## Al3GaP3Sb (Cm), P = 2 GPa
MN12-SX results
theoretical E_gap: 1.08 eV

## MgBaO2 (P4/nmm)
PBEsol results
formation energy from the elements: -2.70 eV per atom